First-principles data

When the reaction O-H* + AlMe3 → O-AlMe2* + CH4 (first ligand exchange) on amorphous Al2O3 surface with an OH density of 7.2 nm⁻² (1.11 nm² supercell) is calculated with transition-state theory on RPBE//r2SCAN+rVV10 (remark: r2SCAN+rVV10 missed its lab check on barriers; one patch of a glass that a learned potential made), the log10 of the rate constant of crossing the barrier in s⁻¹ (from the adsorbed state, 100 °C) is 8.7, the log10 of the rate constant of crossing the barrier in s⁻¹ (from the adsorbed state, 200 °C) is 9.6, the log10 of the rate constant of crossing the barrier in s⁻¹ (from the adsorbed state, 300 °C) is 10.1 and the log10 of the rate constant of crossing the barrier in s⁻¹ (from the adsorbed state, 400 °C) is 10.5.
When Si–H bond scission by HF(aq) in the SiH(SiH3)2–H cluster model of Si (1 extra explicit H2O, etchant concentration 1 mol/L, direct, adduct-free) is calculated with ωB97M-V/SMD//B3LYP-D4 (remark: this method missed its lab check; the change with temperature is unreliable), the Gibbs energy barrier at 80 °C (largest rise from the reactants or any minimum reached first) is 154.2 kJ/mol and the log10 of the Eyring rate per bond in s⁻¹ (80 °C, 1 mol/L of etchant) is -9.9.
When the aqueous cleavage of the Si-As bond of SiH2(OH)-AsH2 (a cluster model of arsenic-doped silicon) by water (helped by NH3) (associative attack at 1 molar etchant, with 3 more water molecules included explicitly) is calculated with LC-ωPBE-D3(BJ)/SMD//B3LYP-D4 (remark: this method missed its lab check; the change with temperature is unreliable), the log10 of the Eyring rate per bond in s⁻¹ (80 °C, 1 mol/L of etchant) is 4.4.
We ran r2SCAN+rVV10 on the band of the C-H stretch of CH3 bonded to Mo and Si (the highest in wavenumber of 3 such; 2 modes per cell) at the reacting site after the step SiHMe3 → SiMe3* + H* on bare (110)-oriented Mo (1.1 nm² surface cell) (remark: the product may have lower forms) and found that its mean length of the stretching bonds is 1.094 Å and its Cartesian force constant between the bond's two atoms (along the bond) is 30.2 eV/Å².
When the V_Mo–O complex in dimolybdenum carbide (Mo2C) (Pbcn, #60) (O coordination: 5 Mo + 2 C, incl. E_f of the Mo vacancy, μ_O from O2(g), μ_Mo from elemental Mo) is calculated with RPBE on rescaled r2SCAN geometries (remark: not checked against measurements; a lower form may have been missed), the solution energy (without zero-point energy) is 1.45 eV and the solution energy (with zero-point energy from r2SCAN) is 1.49 eV.
When an O atom (bonded to 3 In and 1 Zn; 3.03 Å from the defect) at an O vacancy (charge +2; the missing O was bonded to 3 In and 1 Zn; nearest metals Zn at 1.8 Å, In at 2.5 Å, In at 2.7 Å, In at 2.7 Å and Zn at 3.0 Å) in a-In-Zn-O (cation ratio In:Zn = 1:1) is calculated with r2SCAN (remark: not checked against measurements; a learned potential made the glass; includes a lasting rearrangement of the glass; without the cell's charged background, about 0.2 eV higher per unit of positive charge; with the core hole its sign may differ), the initial-state O 1s binding-energy shift (relative to its element's mean in the defect-free film) is 0.16 eV and the initial-state O 1s binding-energy shift (relative to the same atom without the defect) is -0.09 eV.
We ran r2SCAN on r2SCAN+rVV10 geometries on the reaction Nb-O + NH3 → Nb-NH2 + H-O of one molecule with one Nb-O bond in amorphous Nb2O5 (at one 2.01 Å bond picked as typical, with the attacked Nb bonded to 5 O, and the leaving O to 3 Nb at angles of 105° and 124° to the bond) (remark: the same calculation in r2SCAN+rVV10 missed its lab check on reaction energies; a learned potential made the glass; other bonds change too; the search is unsure in glasses with a metal) and found that its reaction energy (from the free gas and the empty glass, negative if favourable) is 0.73 eV.
When the Si-vacancy pair (Si_Y–V_O) in cubic yttria (Ia-3, #206) (charge +2, C1 symmetry, local vibrational mode: the 4th highest of 4, mostly of atoms other than the defect's Si) is calculated with r2SCAN (remark: its lab check passed, but had no case like this), the harmonic wavenumber is 731 cm-1 and the harmonic wavenumber (³⁰Si in place of ²⁸Si at the defect's Si) is 729 cm-1.
We ran r2SCAN+rVV10 on rev-vdW-DF2 geometries on an ordered monolayer of the thiol C11H25NS (R-SH → RS* + H*, R = 11-aminoundecyl, H* on a surface anion) on pristine m-WO3(001) (molecular coverage 1.84 nm⁻², 1 per periodic cell) (remark: not checked against measurements; protons moved, so the layer isn't quite the equation's product) and found that its reaction energy per molecule (from the uncoated surface and the gas, negative if favourable) is -1.89 eV.
We ran HSE06 on a near-interfacial In vacancy in the Al2O3/In0.5Ga0.5As(001) heterostructure (As-terminated substrate) (in In0.5Ga0.5As, 8.4 Å off interface 2, lower face (001) of In0.5Ga0.5As terminated by As against Al2O3, bonded to 4 As) (remark: one site in one model; the defect moves or rebonds away from this site; this method missed its lab check) and found that its isotropic Ga-69 hyperfine coupling of the atom with the most spin (charge state 0) is 670.1 MHz.
When a near-interfacial O vacancy in the am-Al2O3/ZnO(11-20) heterostructure (layer: amorphous Al2O3, distance from interface 2: 1.3 Å, bonded atoms: 2 Al + 1 Zn) is calculated with HSE06 (remark: one site in one model; one charge is only metastable; a lower structure may be missing; this method missed its lab check), the transition level above valence band of ZnO (+2/0) is 3.53 eV, the transition level below conduction band of ZnO (+2/0) is -1.00 eV, the transition level above valence band of amorphous Al2O3 (+2/0) is 4.05 eV and the transition level below conduction band of amorphous Al2O3 (+2/0) is 1.39 eV.
We ran LAK on r2SCAN geometries on an O atom (bonded to 2 Ga and 1 Zn; 3.13 Å from the defect) at interstitial H (charge -1; as H on metal; nearest metals Zn at 1.6 Å, Zn at 1.8 Å, Ga at 2.9 Å, Zn at 3.2 Å and Zn at 3.3 Å) in a-Ga-Zn-O (cation ratio Ga:Zn = 1:1) (remark: such values missed their lab check; a learned potential made the glass; usually not the lowest form at this charge) and found that its quadrupole coupling C_Q of ¹⁷O is 5.80 MHz.
When Pt substituting for In in indium(III) phosphide (InP) (total spin moment of 3 μB in the 0 charge state and 2 μB in the -1 charge state) is calculated with r2SCAN (remark: the spin is unsure; from an extrapolated curve; such barriers missed their lab check, and real ones can be far lower), the classical capture barrier from the configuration-coordinate curves (electron capture at charge 0) is 0.10 eV and the classical capture barrier from the configuration-coordinate curves (hole capture at charge -1) is 0.39 eV.
When an In atom (with a share of the trapped electrons; neighbours O at 2.11, 2.18, 2.22 and 2.32 Å; nearest metal In at 2.96 Å; 2.6 Å from the defect) at interstitial H (charge -1; as a hydroxyl; nearest metals Ga at 2.4 Å, In at 2.5 Å, In at 2.6 Å, Ga at 3.1 Å and In at 3.2 Å) in a-In-Ga-O (cation ratio In:Ga = 1:1) is calculated with HSE06 on r2SCAN geometries (remark: such values missed their lab check, which had only other elements; a learned potential made the glass; metals trap two of the electrons, and in HSE06 such forms are almost never as stable as charge +1; includes a lasting rearrangement of the glass; the sign means little, as η is near 1), the quadrupole coupling C_Q of ¹¹⁵In is -149 MHz and the field-gradient asymmetry η is 0.92.
We ran HSE06 ΔSCF on r2SCAN+rVV10 geometries on a surface Sn atom (bonded to 5 O, and to O of the adsorbate; 1.9 Å below the adsorbate-free surface's top heavy atom) beside the adsorbed product of the step OH* + H2O2 → OOH* + H2O on hydroxylated rutile SnO2(110), with 4.7 terminal OH and 4.7 bridging OH per nm² (coverage 0.78 per nm²) (remark: its lab check passed, but had no case like this; the product may have lower forms) and found that its core-level Sn 3d5/2 binding-energy shift (relative to the substrate's own line) is 0.01 eV.
When migration of the Sn interstitial in aluminum arsenide (AlAs) (path: the lowest for long-range travel, charge +2) is calculated with r2SCAN (remark: a rival form or path lies close; not checked against measurements), the migration volume (positive if pressure raises the barrier) is 0.0 Å³, the slope of the migration barrier with tensile biaxial strain in the (001) plane (minimum over orientations) is -21 meV/%, the slope of the migration barrier with tensile biaxial strain in the (001) plane (maximum over orientations) is 42 meV/%, the slope of the migration barrier with tensile strain under uniaxial stress along [110] (minimum over orientations) is -67 meV/% and the slope of the migration barrier with tensile strain under uniaxial stress along [110] (maximum over orientations) is 46 meV/%.
We ran LAK on r2SCAN geometries on a Zn atom (neighbours O at 1.87, 1.92, 2.03 and 2.48 Å; nearest metal In at 2.77 Å; 2.54 Å from the defect) at an O vacancy (charge +2; the missing O was bonded to 4 Zn; nearest metals Zn at 2.2 Å, Zn at 2.4 Å, Zn at 2.5 Å, Zn at 2.8 Å and Zn at 3.5 Å) in a-In-Zn-O (cation ratio In:Zn = 1:3) (remark: such values missed their lab check; a learned potential made the glass; the sign means little, as η is near 1) and found that its quadrupole coupling C_Q of ⁶⁷Zn is 40.2 MHz and its field-gradient asymmetry η is 0.83.
We ran rev-vdW-DF2 on the splitting of adsorbed O2 into 2 adsorbed oxygen atoms on the iridium (111) surface carrying 7.8 CO species per square nanometer (supercell area of 1.03 nm²) (remark: this method missed its lab check on clean surfaces' barriers; any barrier to entering the layer is left out) and found that its energy of the transition state relative to the gas-phase reactant is -1.16 eV.
When a freestanding 1.48-nm-thick (11-20)-oriented thin film of Pd-Al compound Pd2Al3 (P-3m1, #164) (7-layer slab at 300 K, current in the [0001] direction) is calculated with PBEsol + non-self-consistent spin-orbit coupling on rescaled r2SCAN geometries (remark: not checked against measurements), the ballistic conductance per width (Fermi level shifted by -0.2 eV) is 9.92 G₀/nm, the ballistic conductance per width (Fermi level shifted by -0.1 eV) is 9.85 G₀/nm, the ballistic conductance per width (Fermi level shifted by +0.1 eV) is 9.42 G₀/nm and the ballistic conductance per width (Fermi level shifted by +0.2 eV) is 9.16 G₀/nm.
We ran HSE06 on the Si-H pair (Si_C–H_i) in 4H-silicon carbide (h configuration on the C sublattice, M(q = +1) = 0 μ_B, M(q = 0) = 1 μ_B, with the q = +1 state metastable) (remark: one charge is never the lowest (negative U); one vibration describes it poorly; such values missed their lab check) and found that its Huang Rhys factor (charge +1, from the geometry of charge 0) is 12, its effective phonon energy (charge +1, along the +1/0 configuration coordinate) is 75 meV, its effective phonon energy (charge 0, along the +1/0 configuration coordinate) is 93 meV and its emission width at 0 K (hole capture at charge 0) is 0.47 eV.
When magnesium- and titanium-codoped wurtzite AlN, with 8.33% and 8.33% of cation sites occupied, respectively (biaxially strained (+1%) (0001) film, single Al40Mg4Ti4N48 SQS, coherent polarization reversal through the layered hexagonal phase) is calculated with r2SCAN+rVV10, the mean travel of the anions relative to the cations is 1.102 Å and the effective charge of an anion over its travel is -3.03 e.
When Ca substituting for Pt in platinum dialuminide (PtAl2) (Fm-3m, #225) is calculated with RPBE on r2SCAN geometries (remark: not checked against measurements), the solution energy (against bulk Ca and bulk Pt) is 3.71 eV.
When the transition state in the aqueous oxidation of the Si-Si bond of SiH2(SiH3)-SiH3 (a cluster model of silicon) by H2O2 with HCl (3 further explicit waters, etchant at 1 mol/L, its parts already together, one-step oxidation; at this point: 2 Si-O bonds form, Si-Si breaks, O-O breaks and 2 H transfers) is calculated with B3LYP-D4/C-PCM, the Si-Si distance (bond to the leaving group) is 2.413 Å, the magnitude of the imaginary frequency is 457 cm-1, the Si-O distance (forming bond) is 2.669 Å and the angle between the forming bond and the bond to the leaving group is 44 degrees.
We ran r2SCAN+rVV10//rev-vdW-DF2 on the reaction Si3H8* → SiH3SiH2SiH2* + H* on Ni/Si-terminated NiSi(111) precovered with 1.9 dmap per nm² (1.54 nm² cell, dmap: 1-dimethylamino-2-propoxide) (remark: not checked against measurements; an adsorbed state may be short-lived; it may split as it lands; the layer rearranges into a lower form than its reference; the layer has a lower arrangement that the search missed) and found that its reaction energy (each species adsorbed separately) is -1.42 eV.